crystal, case, functional, nearest Ru neighbour distance from the Zn solute [Å], Bader charge of the zinc solute [e], volume of the Voronoi polyhedron around the Zn solute [Å³]
Zn impurity at the (11-24) symmetric tilt boundary with [1-100] tilt axis in hexagonal close-packed Ru, "most stable site, one solute atom per 0.65 nm²", r2SCAN, 2.74, 0.30, 15.9